Computed values

scandium tantalate (Pnc2, #30), Cl at the O position, crystallographic site 4c, frac. coords. [0.19, 0.21, 0.29] by r²SCAN with HSE06 band edges (remark: further charges may be stable) → lower bound on the electron–phonon coupling strength (Huang–Rhys S) for hole capture at defect charge 0 10.1